Relaxed structures from a DFT study of Ti substituting for Al at the coincidence interface of Al-terminated θ-CuAl2(001) with O-terminated α-quartz SiO2(0001)

They can include metastable forms and reference structures, such as a clean host or a free molecule. Learned potentials proposed many of the starting structures, and made any amorphous part.

A periodic cell (Al59Cu30O60Si25Ti), relaxed in r2SCAN with the first 33 atoms held:
175
Lattice="6.0007 6.0007 0 -12.0015 6.0007 0 0.1169 0.6609 22.6178" pbc="T T T"
Al 0.619 3.66 0.053
Al -5.55 5.508 0.087
Al 3.239 3.536 0.199
Al -7.924 4.222 0.271
Cu -5.971 8.107 0.367
Cu 0.267 1.267 0.821
Al 4.254 6.035 0.824
Al -0.19 6.169 0.822
Cu -5.81 2.96 0.87
Al -7.875 6.956 1.012
Cu -3.74 4.125 1.244
Al -4.161 9.247 1.242
Si 0.973 8.276 19.82
Si -8.948 5.575 20.029
Si -3.844 6.82 20.084
Si -0.735 3.488 20.204
Si -7.188 10.127 20.227
O -0.461 8.734 20.315
O -10.153 6.341 20.795
O -2.442 6.659 20.939
O -5.091 6.608 21.023
O 2.003 7.923 21.016
O -8.457 9.69 21.11
O -2.273 10.514 21.092
O 0.512 3.317 21.195
O -2.027 3.926 21.155
Al -1.923 8.589 21.187
O -5.868 10.186 21.176
Cu -9.641 8.009 22.038
Al -5.25 11.638 22.083
Al -3.192 2.905 22.272
Al -2.028 5.475 22.258
Cu 2.129 6.307 22.436
Cu -2.004 7.813 1.082
Cu -9.87 5.685 1.423
Cu -1.134 3.568 1.752
Cu -4.189 6.738 1.755
Cu 1.943 7.018 1.814
Cu -7.164 9.67 1.967
Al -2.21 5.637 2.849
Al 0.855 4.766 2.986
Al -5.186 4.762 3.1
Al -6.107 7.683 3.12
Al -0.202 7.69 3.113
Al -0.251 1.603 3.169
Al -3.185 2.824 3.262
Al 3.801 5.605 3.341
Al -8.05 5.742 3.306
Al -3.004 8.562 3.346
Al -9.231 8.824 3.259
Al -5.039 10.48 3.404
Cu -7.066 3.714 4.218
Cu -1.086 3.707 4.25
Cu -10.164 6.678 4.174
Cu -4.112 6.653 4.329
Cu 1.838 6.71 4.281
Cu -7.126 9.653 4.442
Al -2.071 1.651 5.494
Al 0.952 2.656 5.493
Al -5.054 2.766 5.459
Al -3.101 4.663 5.466
Al -0.12 5.695 5.46
Al -6.132 5.774 5.54
Al -3.182 10.581 5.495
Al 2.77 4.607 5.647
Al -2.039 7.535 5.555
Al -8.105 7.635 5.573
Al -6.208 11.73 5.569
Al -5.118 8.661 5.65
Cu -1.031 3.656 6.649
Cu -1.144 9.638 6.568
Cu -10.143 6.575 6.686
Cu 1.9 6.724 6.723
Cu -4.067 6.621 6.781
Cu -7.218 9.685 6.888
Al -7.927 5.782 7.683
Al -0.173 7.56 7.719
Al -3.117 2.822 7.775
Al -5.082 4.655 7.862
Al -2.087 5.625 7.906
Al -3.157 8.61 7.949
Al -5.153 10.499 7.934
Al -0.051 1.603 7.974
Al 0.923 4.736 7.962
Al 3.897 5.804 7.958
Al -9.206 8.597 8.053
Ti -5.969 7.746 8.227
Cu -1.06 9.536 8.863
Cu -1.103 3.642 9.038
Cu -10.086 6.351 9.104
Cu 1.99 6.959 9.193
Cu -7.255 9.798 9.449
Cu -3.962 6.653 9.48
Al -8.649 4.673 10.106
Al -7.993 7.23 10.068
Al -6.066 5.368 10.22
Al 0.513 8.529 10.308
Al -2.08 7.951 10.469
Al -2.498 2.416 10.567
Al 0.728 4.126 10.584
Al -5.608 11.148 10.627
Al -1.888 5.221 10.748
Al 3.365 5.572 10.711
Al -5.621 8.245 10.86
Al 1.522 1.8 10.989
O -5.417 4.02 11.512
O -2.561 9.507 11.556
O -2.857 3.917 11.72
O -0.418 5.04 11.847
O 2.015 5.196 11.848
O 4 7.07 11.799
O -8.823 7.625 11.751
O -5.029 9.779 11.782
O -11.488 6.527 11.906
O -6.325 7.65 12.386
Si -4.214 4.195 12.603
Si -3.696 9.59 12.719
Si -0.758 0.887 12.869
Si 0.778 5.464 12.873
Si -7.784 7.886 12.986
O -4.273 5.694 13.174
O 0.496 6.932 13.482
O -3.572 8.21 13.518
O -8.067 9.383 13.542
O -0.51 2.261 13.641
O -3.604 10.857 13.684
O -4.255 3.156 13.83
O 5.082 5.676 13.908
O 0.938 4.412 14.09
O -8.068 6.895 14.225
Si -3.868 6.814 14.265
Si 1.059 7.934 14.637
Si -7.415 10.332 14.667
Si 0.047 3.26 14.787
Si -8.799 5.624 14.863
O -2.521 6.288 14.988
O -5.034 7.089 15.341
O -7.71 4.595 15.434
O -6.217 9.5 15.384
O -1.228 3.97 15.45
O 2.15 7.098 15.472
O -0.098 8.522 15.602
O 0.93 2.438 15.84
O 3.516 4.796 15.768
O -9.848 6.101 15.989
Si -2.021 5.214 16.097
Si -5.704 8.234 16.27
Si 2.685 5.965 16.509
Si -0.896 9.654 16.453
O -3.303 4.523 16.781
Si -10.501 7.312 16.852
O -6.902 7.482 17.05
O -1.054 6.027 17.098
O 1.446 5.197 17.22
O -5.87 4.578 17.287
O -4.591 8.81 17.291
O 3.654 6.766 17.513
O -1.972 8.962 17.456
O -11.717 6.709 17.72
O -9.367 7.988 17.796
Si -4.398 4.642 17.954
Si 0.185 5.725 18.103
Si -3.369 9.233 18.227
Si -7.841 7.803 18.337
Si 4.892 6.809 18.548
O -4.06 6.053 18.684
O -3.483 10.756 18.725
O 0.746 7.038 18.808
O -4.256 3.445 18.994
O -7.144 9.111 18.963
O -0.384 4.658 19.151
O -1.142 2.186 19.367
O -7.855 6.626 19.45
O 4.702 5.613 19.592
O -3.41 8.385 19.654

A periodic cell (Al59Cu30O60Si25Ti), relaxed in r2SCAN with the first 33 atoms held:
175
Lattice="6.0007 6.0007 0 -12.0015 6.0007 0 0.1169 0.6609 22.6178" pbc="T T T"
Al 0.619 3.66 0.053
Al -5.55 5.508 0.087
Al 3.239 3.536 0.199
Al -7.924 4.222 0.271
Cu -5.971 8.107 0.367
Cu 0.267 1.267 0.821
Al 4.254 6.035 0.824
Al -0.19 6.169 0.822
Cu -5.81 2.96 0.87
Al -7.875 6.956 1.012
Cu -3.74 4.125 1.244
Al -4.161 9.247 1.242
Si 0.973 8.276 19.82
Si -8.948 5.575 20.029
Si -3.844 6.82 20.084
Si -0.735 3.488 20.204
Si -7.188 10.127 20.227
O -0.461 8.734 20.315
O -10.153 6.341 20.795
O -2.442 6.659 20.939
O -5.091 6.608 21.023
O 2.003 7.923 21.016
O -8.457 9.69 21.11
O -2.273 10.514 21.092
O 0.512 3.317 21.195
O -2.027 3.926 21.155
Al -1.923 8.589 21.187
O -5.868 10.186 21.176
Cu -9.641 8.009 22.038
Al -5.25 11.638 22.083
Al -3.192 2.905 22.272
Al -2.028 5.475 22.258
Cu 2.129 6.307 22.436
Cu -2.009 7.803 1.078
Cu -9.872 5.678 1.425
Cu -1.156 3.58 1.736
Cu -4.192 6.732 1.779
Cu 1.928 7.019 1.8
Cu -7.155 9.666 1.95
Al -2.221 5.632 2.895
Al 0.841 4.743 2.951
Al -5.206 4.734 3.101
Al -6.132 7.654 3.111
Al -0.219 7.67 3.119
Al -0.303 1.597 3.157
Al -3.206 2.807 3.249
Al -9.255 8.806 3.189
Al 3.8 5.598 3.329
Al -8.066 5.696 3.284
Al -3.006 8.509 3.347
Al -5.047 10.465 3.394
Cu -10.188 6.662 4.138
Cu -1.124 3.695 4.234
Cu 1.817 6.681 4.247
Cu -1.08 9.673 4.24
Cu -4.15 6.623 4.373
Cu -7.144 9.617 4.41
Al 0.903 2.663 5.443
Al -0.185 5.7 5.399
Al -2.124 1.641 5.518
Al -3.157 4.61 5.535
Al -6.169 5.715 5.513
Al -8.159 7.62 5.503
Al 0.948 8.699 5.519
Al -3.206 10.581 5.506
Al -6.229 11.73 5.51
Al 2.768 4.56 5.565
Al -2.084 7.536 5.598
Al -5.128 8.689 5.615
Cu -1.125 3.681 6.636
Cu -1.136 9.65 6.589
Cu -10.192 6.633 6.662
Cu 1.842 6.607 6.678
Cu -4.179 6.684 6.817
Cu -7.205 9.702 6.86
Al 0.924 4.564 7.71
Al -7.968 5.784 7.655
Al -4.936 4.542 7.85
Al -0.19 7.487 7.789
Al 3.9 5.791 7.943
Al -3.123 8.7 7.934
Al -5.147 10.58 7.872
Al -0.092 1.72 8.004
Ti -2.998 2.51 8.03
Al -2.229 5.646 8.001
Al -9.207 8.599 7.99
Al -6.131 7.786 8.07
Cu -0.973 9.561 8.881
Cu -1.023 3.827 9.057
Cu -10.052 6.395 9.082
Cu 1.806 6.451 9.203
Cu -4.15 6.864 9.338
Cu -7.227 9.794 9.424
Al 0.989 8.761 9.969
Al -8.558 4.711 10.11
Al -7.966 7.294 10.076
Al -5.945 5.404 10.249
Al 0.91 4.291 10.409
Al -2.052 7.936 10.407
Al -5.558 11.184 10.602
Al -2.273 2.649 10.655
Al -5.571 8.233 10.841
Al -1.566 5.414 10.937
Al 3.326 5.613 10.904
Al 1.576 1.897 10.959
O -5.18 4.011 11.416
O -2.451 9.539 11.554
O 4.164 7.234 11.719
O -4.942 9.799 11.701
O -8.802 7.651 11.758
O -2.613 4.103 11.863
O -0.029 5.089 11.863
O -11.398 6.58 11.865
O -6.293 7.714 12.388
O 2.465 5.537 12.452
Si -4.08 4.237 12.609
Si -3.631 9.606 12.679
Si -0.663 0.938 12.841
Si -7.754 7.911 12.989
Si 1 5.526 13.058
O -4.31 5.707 13.207
O -3.55 8.218 13.465
O -0.373 2.282 13.644
O 0.425 6.939 13.627
O -8.045 9.388 13.571
O -3.582 10.86 13.666
O -4.191 3.14 13.781
O 5.153 5.692 13.831
O -8.034 6.889 14.203
O 0.987 4.434 14.252
Si -3.883 6.856 14.258
Si -7.395 10.394 14.64
Si 1.069 7.998 14.666
Si 0.034 3.291 14.842
Si -8.819 5.658 14.853
O -2.551 6.34 15.012
O -5.057 7.163 15.311
O -1.317 3.982 15.363
O -6.211 9.579 15.41
O -7.767 4.645 15.509
O 2.154 7.192 15.541
O -0.065 8.651 15.611
O 3.542 4.898 15.723
O -9.903 6.179 15.924
O 0.795 2.48 15.993
Si -2.047 5.228 16.077
Si -5.715 8.289 16.267
Si 2.697 6.018 16.516
Si -0.908 9.713 16.491
O -3.33 4.541 16.77
Si -10.533 7.321 16.888
O -6.912 7.518 17.036
O -1.034 5.994 17.071
O 1.481 5.215 17.233
O -5.9 4.641 17.344
O -4.59 8.819 17.301
O 3.676 6.786 17.533
O -1.96 8.96 17.479
O -11.691 6.646 17.786
O -9.372 7.983 17.808
Si -4.406 4.655 17.96
Si 0.197 5.718 18.095
Si -3.366 9.233 18.234
Si -7.843 7.808 18.335
Si 4.902 6.799 18.573
O -4.04 6.058 18.687
O -3.477 10.759 18.724
O 0.731 7.039 18.811
O -4.26 3.445 18.989
O -7.144 9.116 18.962
O -0.378 4.655 19.148
O -1.13 2.182 19.379
O -7.855 6.63 19.45
O 4.676 5.62 19.627
O -3.413 8.389 19.665

A periodic cell (Al59Cu30O60Si25Ti, net moment 0.3 μB), relaxed in r2SCAN with the first 33 atoms held:
175
Lattice="6.0007 6.0007 0 -12.0015 6.0007 0 0.1169 0.6609 22.6178" pbc="T T T"
Al 0.619 3.66 0.053
Al -5.55 5.508 0.087
Al 3.239 3.536 0.199
Al -7.924 4.222 0.271
Cu -5.971 8.107 0.367
Cu 0.267 1.267 0.821
Al 4.254 6.035 0.824
Al -0.19 6.169 0.822
Cu -5.81 2.96 0.87
Al -7.875 6.956 1.012
Cu -3.74 4.125 1.244
Al -4.161 9.247 1.242
Si 0.973 8.276 19.82
Si -8.948 5.575 20.029
Si -3.844 6.82 20.084
Si -0.735 3.488 20.204
Si -7.188 10.127 20.227
O -0.461 8.734 20.315
O -10.153 6.341 20.795
O -2.442 6.659 20.939
O -5.091 6.608 21.023
O 2.003 7.923 21.016
O -8.457 9.69 21.11
O -2.273 10.514 21.092
O 0.512 3.317 21.195
O -2.027 3.926 21.155
Al -1.923 8.589 21.187
O -5.868 10.186 21.176
Cu -9.641 8.009 22.038
Al -5.25 11.638 22.083
Al -3.192 2.905 22.272
Al -2.028 5.475 22.258
Cu 2.129 6.307 22.436
Cu -2.007 7.807 1.09
Cu -9.871 5.681 1.423
Cu -1.146 3.599 1.74
Cu -4.205 6.751 1.753
Cu 1.925 7.034 1.807
Cu -7.175 9.678 1.984
Al -2.237 5.659 2.857
Al 0.833 4.792 3.002
Al -5.198 4.781 3.077
Al -6.121 7.697 3.13
Al -0.213 7.717 3.118
Al -0.267 1.648 3.154
Al -3.204 2.837 3.255
Al 2.746 2.828 3.252
Al 3.794 5.637 3.347
Al -8.078 5.763 3.311
Al -2.993 8.556 3.328
Al -5.042 10.489 3.394
Cu -7.08 3.737 4.21
Cu -1.126 3.751 4.232
Cu -10.196 6.685 4.189
Cu -4.15 6.686 4.339
Cu 1.815 6.741 4.284
Cu -7.144 9.669 4.463
Al -0.217 5.798 5.428
Al -2.106 1.7 5.49
Al 0.892 2.709 5.477
Al -5.058 2.809 5.46
Al -3.142 4.728 5.467
Al -6.153 5.781 5.474
Al -8.168 7.644 5.548
Al -3.192 10.602 5.508
Al -6.257 11.799 5.503
Al 2.698 4.644 5.621
Al -2.143 7.671 5.643
Al -5.105 8.745 5.638
Cu -1.111 3.754 6.618
Cu -1.089 9.732 6.583
Cu -10.171 6.656 6.704
Cu 1.865 6.742 6.737
Cu -4.173 6.749 6.803
Cu -7.338 9.668 6.882
Al -7.9 5.803 7.692
Al -0.233 7.605 7.717
Al -3.142 2.812 7.77
Al -5.017 4.7 7.835
Al 0.839 4.783 7.91
Al -2.207 5.756 7.944
Ti -3.293 8.997 7.938
Al -5.444 10.764 7.887
Al -0.11 1.695 7.955
Al 3.881 5.814 7.977
Al -6.062 7.838 8.12
Al -9.312 8.65 8.093
Cu -0.92 9.605 8.894
Cu -1.202 3.746 8.985
Cu -9.985 6.261 9.111
Cu 1.991 6.927 9.219
Cu -4.115 6.808 9.385
Cu -7.282 9.771 9.47
Al -7.936 7.291 10.068
Al -8.474 4.694 10.201
Al -5.887 5.351 10.311
Al -2.14 7.955 10.34
Al 0.561 8.49 10.339
Al 0.652 3.935 10.435
Al -2.424 2.467 10.566
Al -5.513 11.065 10.632
Al -1.744 5.31 10.826
Al 3.336 5.57 10.77
Al -5.547 8.137 10.886
Al -10.418 7.699 11.013
O -5.307 3.926 11.549
O -2.409 9.541 11.643
O 4.135 7.11 11.703
O -4.925 9.696 11.734
O -2.736 3.964 11.769
O -0.186 4.989 11.774
O -8.784 7.582 11.775
O -11.417 6.433 11.927
O 2.324 5.31 12.176
O -6.281 7.641 12.441
Si -4.115 4.138 12.649
Si -3.618 9.542 12.723
Si -0.709 0.846 12.845
Si 0.92 5.423 12.911
Si -7.75 7.836 13.018
O -4.277 5.619 13.24
O 0.47 6.872 13.508
O -3.524 8.133 13.473
O -0.439 2.204 13.633
O -8.068 9.308 13.601
O -3.637 10.781 13.732
O -4.159 3.053 13.833
O 5.06 5.633 13.865
O 0.948 4.367 14.137
O -8.048 6.808 14.22
Si -3.847 6.779 14.278
Si 1.067 7.876 14.64
Si -7.407 10.305 14.67
Si 0.048 3.216 14.798
Si -8.814 5.572 14.881
O -2.499 6.263 15.003
O -5.005 7.095 15.349
O -1.262 3.907 15.414
O -6.187 9.505 15.393
O -7.733 4.549 15.471
O 2.126 7.034 15.507
O -0.075 8.521 15.586
O 3.547 4.772 15.789
O 0.894 2.412 15.893
O -9.854 6.089 15.995
Si -1.993 5.174 16.089
Si -5.677 8.238 16.276
Si 2.712 5.93 16.537
Si -0.876 9.626 16.465
O -3.269 4.511 16.81
Si -10.494 7.29 16.877
O -0.98 5.974 17.053
O -6.873 7.482 17.059
O -5.848 4.568 17.278
O 1.513 5.149 17.301
O -4.56 8.81 17.294
O 3.693 6.764 17.502
O -1.932 8.929 17.49
O -11.682 6.673 17.774
O -9.346 7.976 17.794
Si -4.384 4.641 17.959
Si 0.219 5.708 18.112
Si -3.341 9.225 18.234
Si -7.824 7.799 18.339
Si 4.908 6.802 18.56
O -4.058 6.06 18.681
O -3.457 10.752 18.72
O 0.747 7.05 18.793
O -4.253 3.455 19.014
O -7.137 9.115 18.962
O -0.392 4.679 19.174
O -1.133 2.191 19.36
O -7.85 6.63 19.461
O 4.686 5.62 19.614
O -3.406 8.388 19.667

A periodic cell (Al59Cu30O60Si25Ti, net moment 0.9 μB), relaxed in r2SCAN with the first 33 atoms held:
175
Lattice="6.0007 6.0007 0 -12.0015 6.0007 0 0.1169 0.6609 22.6178" pbc="T T T"
Al 0.619 3.66 0.053
Al -5.55 5.508 0.087
Al 3.239 3.536 0.199
Al -7.924 4.222 0.271
Cu -5.971 8.107 0.367
Cu 0.267 1.267 0.821
Al 4.254 6.035 0.824
Al -0.19 6.169 0.822
Cu -5.81 2.96 0.87
Al -7.875 6.956 1.012
Cu -3.74 4.125 1.244
Al -4.161 9.247 1.242
Si 0.973 8.276 19.82
Si -8.948 5.575 20.029
Si -3.844 6.82 20.084
Si -0.735 3.488 20.204
Si -7.188 10.127 20.227
O -0.461 8.734 20.315
O -10.153 6.341 20.795
O -2.442 6.659 20.939
O -5.091 6.608 21.023
O 2.003 7.923 21.016
O -8.457 9.69 21.11
O -2.273 10.514 21.092
O 0.512 3.317 21.195
O -2.027 3.926 21.155
Al -1.923 8.589 21.187
O -5.868 10.186 21.176
Cu -9.641 8.009 22.038
Al -5.25 11.638 22.083
Al -3.192 2.905 22.272
Al -2.028 5.475 22.258
Cu 2.129 6.307 22.436
Cu -2.005 7.802 1.084
Cu -9.877 5.693 1.434
Cu -1.133 3.597 1.756
Cu -4.202 6.74 1.761
Cu 1.937 7.024 1.822
Cu -7.144 9.691 1.951
Al -2.228 5.648 2.867
Al 0.876 4.762 2.982
Al -5.18 4.76 3.114
Al -6.13 7.693 3.114
Al -0.21 7.721 3.108
Al -0.312 1.601 3.158
Al -9.232 8.812 3.164
Al -3.168 2.837 3.264
Al -8.07 5.762 3.311
Al -3.006 8.556 3.33
Al 3.775 5.6 3.352
Al -5.062 10.475 3.383
Cu -10.21 6.674 4.115
Cu -7.096 3.731 4.218
Cu -1.074 3.735 4.264
Cu 1.823 6.732 4.29
Cu -4.155 6.682 4.352
Cu -7.169 9.654 4.44
Al -5.054 2.831 5.436
Al -0.186 5.789 5.42
Al -2.066 1.69 5.504
Al 0.92 2.62 5.47
Al -3.097 4.713 5.476
Al -6.186 5.805 5.503
Al -3.22 10.595 5.492
Al -6.25 11.712 5.538
Al -2.095 7.612 5.577
Al -8.247 7.684 5.562
Al -5.156 8.699 5.622
Al 2.706 4.604 5.667
Cu -1.126 9.724 6.575
Cu -0.994 3.718 6.676
Cu -10.199 6.588 6.66
Cu 1.898 6.809 6.711
Cu -4.14 6.709 6.805
Cu -7.299 9.637 6.902
Al -7.995 5.83 7.663
Al -0.204 7.67 7.706
Al -3.065 2.838 7.786
Al -0.204 1.454 7.929
Al -5.039 4.663 7.862
Al -3.162 8.725 7.931
Al -5.215 10.543 7.868
Al -2.174 5.662 7.97
Al 3.765 5.696 8.023
Ti 2.235 2.896 8.132
Al 0.638 5.163 8.068
Al -6.114 7.759 8.089
Cu -1.037 9.607 8.881
Cu -1.034 3.608 9.061
Cu -10.093 6.332 9.065
Cu 1.968 7.045 9.232
Cu -4.122 6.767 9.394
Cu -7.287 9.744 9.445
Al -8.077 7.392 9.999
Al -8.629 4.742 10.122
Al -6.04 5.404 10.266
Al -2.175 7.952 10.419
Al 0.45 8.52 10.361
Al 0.819 4.204 10.548
Al -2.489 2.44 10.583
Al -5.593 11.091 10.594
Al 3.392 5.585 10.7
Al -1.8 5.258 10.772
Al 1.504 1.794 10.902
Al -5.651 8.165 10.874
O -5.424 3.99 11.547
O -2.546 9.552 11.552
O -2.844 3.965 11.698
O 2.055 5.159 11.841
O -11.515 6.534 11.818
O 3.983 7.081 11.821
O -8.898 7.624 11.771
O -5.033 9.735 11.756
O -0.357 5.002 11.872
O -6.37 7.65 12.424
Si -4.197 4.196 12.604
Si -3.699 9.582 12.7
Si -0.741 0.882 12.844
Si 0.833 5.442 12.891
Si -7.841 7.885 12.987
O -4.282 5.689 13.181
O 0.556 6.922 13.467
O -3.551 8.195 13.487
O -8.097 9.389 13.549
O -0.437 2.249 13.612
O -3.642 10.837 13.688
O -4.2 3.147 13.826
O 5.117 5.661 13.873
O 0.989 4.402 14.115
O -8.128 6.901 14.234
Si -3.859 6.814 14.257
Si 1.083 7.939 14.629
Si -7.406 10.333 14.651
Si 0.071 3.248 14.782
Si -8.833 5.611 14.86
O -2.513 6.282 14.98
O -5.017 7.098 15.338
O -1.225 3.962 15.401
O -7.723 4.598 15.425
O -6.216 9.495 15.374
O 2.148 7.107 15.498
O -0.099 8.535 15.558
O 3.544 4.825 15.758
O 0.918 2.427 15.862
O -9.876 6.075 15.999
Si -2.002 5.203 16.078
Si -5.694 8.238 16.265
Si -0.891 9.658 16.431
Si 2.701 5.971 16.518
O -3.273 4.516 16.788
Si -10.5 7.298 16.863
O -1.016 6.009 17.067
O -6.884 7.48 17.054
O 1.479 5.186 17.24
O -5.849 4.574 17.255
O -4.581 8.819 17.282
O -1.957 8.965 17.447
O 3.667 6.777 17.517
O -11.706 6.702 17.75
O -9.353 7.977 17.787
Si -4.386 4.64 17.945
Si 0.202 5.716 18.1
Si -3.357 9.233 18.22
Si -7.83 7.799 18.335
Si 4.896 6.808 18.56
O -4.06 6.049 18.684
O -3.472 10.754 18.724
O 0.744 7.036 18.808
O -4.259 3.443 18.989
O -7.142 9.112 18.962
O -0.386 4.656 19.146
O -1.145 2.185 19.376
O -7.852 6.626 19.453
O 4.692 5.614 19.601
O -3.403 8.382 19.646

A periodic cell (Al59Cu30O60Si25Ti), relaxed in r2SCAN with the first 33 atoms held:
175
Lattice="6.0007 6.0007 0 -12.0015 6.0007 0 0.1169 0.6609 22.6178" pbc="T T T"
Al 0.619 3.66 0.053
Al -5.55 5.508 0.087
Al 3.239 3.536 0.199
Al -7.924 4.222 0.271
Cu -5.971 8.107 0.367
Cu 0.267 1.267 0.821
Al 4.254 6.035 0.824
Al -0.19 6.169 0.822
Cu -5.81 2.96 0.87
Al -7.875 6.956 1.012
Cu -3.74 4.125 1.244
Al -4.161 9.247 1.242
Si 0.973 8.276 19.82
Si -8.948 5.575 20.029
Si -3.844 6.82 20.084
Si -0.735 3.488 20.204
Si -7.188 10.127 20.227
O -0.461 8.734 20.315
O -10.153 6.341 20.795
O -2.442 6.659 20.939
O -5.091 6.608 21.023
O 2.003 7.923 21.016
O -8.457 9.69 21.11
O -2.273 10.514 21.092
O 0.512 3.317 21.195
O -2.027 3.926 21.155
Al -1.923 8.589 21.187
O -5.868 10.186 21.176
Cu -9.641 8.009 22.038
Al -5.25 11.638 22.083
Al -3.192 2.905 22.272
Al -2.028 5.475 22.258
Cu 2.129 6.307 22.436
Cu -2.007 7.81 1.088
Cu -9.871 5.682 1.417
Cu -1.154 3.614 1.752
Cu -4.209 6.748 1.768
Cu 1.929 7.042 1.808
Cu -7.164 9.683 1.955
Al -2.243 5.671 2.875
Al 0.836 4.785 2.994
Al -5.213 4.771 3.102
Al -6.139 7.691 3.114
Al -0.223 7.726 3.106
Al -0.293 1.631 3.152
Al 2.737 2.839 3.215
Al -3.224 2.845 3.273
Al 3.783 5.629 3.334
Al -8.085 5.739 3.302
Al -3.01 8.556 3.339
Al -5.049 10.494 3.379
Cu -10.204 6.691 4.144
Cu -1.131 3.737 4.244
Cu -7.106 3.719 4.255
Cu 1.809 6.731 4.28
Cu -4.172 6.682 4.366
Cu -7.149 9.667 4.417
Al -0.189 5.744 5.442
Al -2.09 1.65 5.489
Al 0.913 2.692 5.468
Al -5.078 2.765 5.479
Al -3.161 4.692 5.484
Al -6.196 5.766 5.517
Al -8.166 7.662 5.519
Al -3.209 10.607 5.517
Al -6.21 11.757 5.529
Al 2.77 4.597 5.618
Al -2.119 7.593 5.607
Al -5.132 8.715 5.616
Cu -1.114 3.688 6.625
Cu -1.139 9.69 6.616
Cu -10.152 6.648 6.674
Cu 1.904 6.675 6.726
Cu -4.195 6.69 6.82
Cu -7.199 9.714 6.85
Al -7.965 5.823 7.703
Al -0.195 7.445 7.699
Al -3.061 2.671 7.848
Al -5.005 4.528 7.798
Al 0.946 4.605 7.786
Al -5.161 10.609 7.871
Al -0.041 1.674 7.975
Al -2.224 5.638 7.962
Al 3.943 5.8 7.964
Al -3.193 8.7 7.958
Al -6.157 7.796 8.057
Al -9.148 8.575 8.135
Cu -0.991 9.392 8.884
Cu -1.12 3.706 9.014
Cu -10.006 6.344 9.095
Cu 1.944 6.732 9.24
Cu -4.204 6.705 9.338
Cu -7.199 9.806 9.397
Al -8.524 4.634 10.117
Al -5.904 5.152 10.255
Ti -7.783 7.178 10.256
Al 0.54 8.362 10.328
Al 0.806 4.149 10.381
Al -2.214 7.833 10.432
Al -2.434 2.446 10.556
Al -5.559 11.149 10.588
Al -5.433 8.28 10.707
Al 3.354 5.518 10.816
Al 1.553 1.819 10.912
Al -1.68 5.261 10.859
O -5.311 3.844 11.542
O -2.499 9.452 11.562
O 4.102 7.133 11.728
O -2.738 3.962 11.767
O -0.119 5.007 11.808
O -11.452 6.516 11.837
O -4.985 9.755 11.755
O -8.98 7.604 11.897
O -6.531 7.615 12
O 2.4 5.316 12.291
Si -4.124 4.139 12.635
Si -3.651 9.567 12.701
Si -0.698 0.89 12.824
Si 0.966 5.44 12.962
Si -7.808 7.862 12.969
O -4.315 5.64 13.196
O 0.496 6.9 13.524
O -3.618 8.169 13.48
O -0.398 2.245 13.606
O -7.937 9.337 13.574
O -3.551 10.834 13.667
O -4.155 3.096 13.857
O 5.138 5.677 13.866
O 0.956 4.405 14.206
O -7.89 6.808 14.182
Si -3.877 6.782 14.261
Si 1.083 7.906 14.655
Si -7.344 10.353 14.667
Si 0.031 3.241 14.804
Si -8.75 5.616 14.842
O -2.529 6.279 14.987
O -5.043 7.094 15.326
O -1.311 3.917 15.363
O -6.145 9.548 15.418
O -7.736 4.564 15.488
O 2.143 7.069 15.526
O -0.071 8.54 15.596
O 3.56 4.797 15.747
O 0.833 2.44 15.934
O -9.818 6.18 15.907
Si -2.008 5.184 16.07
Si -5.675 8.246 16.277
Si 2.729 5.942 16.529
Si -0.874 9.638 16.477
O -3.279 4.526 16.802
Si -10.493 7.309 16.862
O -0.967 5.961 17.024
O -6.885 7.5 17.047
O -5.853 4.585 17.292
O 1.532 5.16 17.298
O -4.543 8.781 17.295
O 3.725 6.758 17.491
O -1.925 8.928 17.495
O -11.653 6.639 17.764
O -9.35 7.991 17.787
Si -4.384 4.645 17.962
Si 0.225 5.705 18.102
Si -3.335 9.221 18.238
Si -7.829 7.807 18.335
Si 4.936 6.794 18.554
O -4.054 6.062 18.682
O -3.455 10.751 18.715
O 0.739 7.051 18.788
O -4.251 3.452 19.008
O -7.136 9.117 18.96
O -0.392 4.677 19.164
O -1.105 2.187 19.348
O -7.855 6.632 19.451
O 4.696 5.62 19.611
O -3.405 8.389 19.67
